Simulation summary

Formula & Case & Functional & Nearest surface Al distance from adsorbate Rh [Å] & d(Rh–C) in the adsorbate [Å] & d(C–H) in the adsorbate [Å] & Carbon–carbon bond length in the adsorbate [Å] \\
\hline
Rh(C2H4) on Al/Rh-terminated RhAl(110) with 11.9 preadsorbed Al atoms/nm² & 1.01 nm² surface supercell & rev-vdW-DF2 & 2.65 & 2.25 & 1.09 & 1.40 \\